Simulation summary

Calculations on a neutral Ga-on-Sb antisite (site 5 of 5) in Ga6PSb5 (P1) (24-atom cell, from the pure elements) with PET-MAD-S 1.6 (machine-learned potential) yield a formation energy of 1.22 eV.

With MACE-MPA-0 (machine-learned potential), we obtain for a neutral Cr vacancy in CrMoN2 (P63/mmc) (32-atom cell, from the pure elements) a formation energy of 0.48 eV.

Calculations on the neutral Li interstitial in YSc5N6 (C2/m) (24-atom cell, from the pure elements) with DFT (PBE) yield a formation energy of 2.59 eV.

With DFT (PBEsol), we obtain for a neutral S vacancy in In2S3 (R-3c) (30-atom cell, In-rich) a formation energy of 1.04 eV.

Calculations on the neutral Sn vacancy (next to 6 Ag and 3 Sc) in ScAgSn (P31m) (27-atom cell, from the pure elements) with r2SCAN meta-GGA yield a formation energy of 1.65 eV.

Calculations on a neutral Se-on-S antisite in Pb2SSe (Pmmm) (under +0.75% of biaxial strain in the (100) plane ({110} on the underlying cubic axes), 32-atom cell, from the pure elements) with MACE-MPA-0 (machine-learned potential) yield a formation energy of -0.08 eV.

With DFT-LDA, we obtain for a neutral N self-interstitial in epsilon-Ti2N (P4_2/mnm) (24-atom cell, Ti-rich) (remark: doubtful: it includes the strain energy of another functional's geometry) a formation energy of 2.63 eV.

With PET-OMat-S (machine-learned potential), we obtain for a neutral W-on-Hf antisite in HfZrW4 (F-43m) (24-atom cell, from the pure elements) a formation energy of 1.54 eV.

With DFT (PBEsol), we obtain for the neutral F interstitial in GeSiO4 (Cmmm) (24-atom cell, from the pure elements) a formation energy of 3.67 eV.

Calculations on the neutral Cd vacancy in Cs2CdPbF6 (Fm-3m) (40-atom cell, from the pure elements) with MACE-MPA-0 (machine-learned potential) yield a formation energy of 4.36 eV.

With DFT (PBEsol), we obtain for a neutral Zr-on-Ti antisite in ZrTi2N3 (P-3m1) (24-atom cell, from the pure elements) (remark: doubtful: it includes the strain energy of another functional's geometry) a formation energy of -0.03 eV.

Calculations on the neutral As vacancy (site 4 of 4) in Ga5As4Sb (Cm) (30-atom cell, from the pure elements) with DFT-LDA (remark: doubtful: it includes the strain energy of another functional's geometry) yield a formation energy of 3.07 eV.

With DFT (PBE), we obtain for the neutral O vacancy in alpha-quartz SiO2 (P3_121) (27-atom cell, Si-rich) a formation energy of 1.11 eV.

Calculations on the neutral Pt vacancy in FePtNi6 (Fm-3m) (32-atom cell, from the pure elements) with DFT (PBEsol) yield a formation energy of 2.38 eV.

With DFT (PBE), we obtain for the neutral O vacancy (site 1 of 2) in Ga3AlO6 (R3) (40-atom cell, from the pure elements) a formation energy of 4.64 eV.

Calculations on the neutral O vacancy (next to 1 Ge, 1 Si and 1 Sn) in Si2SnGeO8 (Cmm2) (24-atom cell, from the pure elements) with r2SCAN meta-GGA yield a formation energy of 4.91 eV.

Calculations on a neutral Pd-on-Si antisite (next to 8 Pd and 1 Pt) in PtPd5Si3 (Amm2) (36-atom cell, from the pure elements) with r2SCAN meta-GGA yield a formation energy of 2.49 eV.

Calculations on a neutral Al-on-Ga antisite (site 1 of 3) in Ga3Al2P5 (Cm) (30-atom cell, from the pure elements) with DFT (PBEsol) yield a formation energy of -0.33 eV.

With PET-OMat-S (machine-learned potential), we obtain for a neutral Mg-on-Au antisite in Mg2AuCu3 (R-3m) (under -0.75% of biaxial strain in the (0001) plane ({111} on the underlying cubic axes), 24-atom cell, from the pure elements) a formation energy of 0.85 eV.

With SevenNet-0 (machine-learned potential), we obtain for the neutral Ge vacancy (site 2 of 3) in Ge5Si9 (C2) (28-atom cell, Si-rich) a formation energy of 2.41 eV.

Calculations on a neutral Ga-on-As antisite in Ga3AlN3As (P3m1) (32-atom cell, from the pure elements) with DFT (PBE) yield a formation energy of -0.41 eV.

Calculations on the neutral Be vacancy in Be2Li (Fd-3m) (48-atom cell, Be-rich) with PET-MAD-S 1.6 (machine-learned potential) yield a formation energy of 1.32 eV.

Calculations on the neutral O vacancy (site 3 of 4) in Mg4CdCuO6 (P2/m) (24-atom cell, from the pure elements) with SevenNet-0 (machine-learned potential) yield a formation energy of 5.25 eV.

Calculations on a neutral Ge vacancy in a sheet of GeH (36-atom cell, Ge-rich) with optB86b-vdW (remark: doubtful: it includes the strain energy of another functional's geometry) yield a formation energy of 1.30 eV.